Computed values

At the EAM (force field) level, Fe₄CoPd₂Ni (I4/mmm, tetragonal) shows a G_Hill of 48.75 GPa, a Young's modulus (Voigt–Reuss–Hill average) of 132.2 GPa, a C11 of 244.2 GPa, a C12 of 75.98 GPa, a C13 of 137.4 GPa and a C33 of 185.6 GPa.
At the LDA level, C₂₂H₈NiO₆S₁₂ (P2₁/c, monoclinic) shows a hole effective mass mh* harmonically averaged over directions of 1.397 mₑ.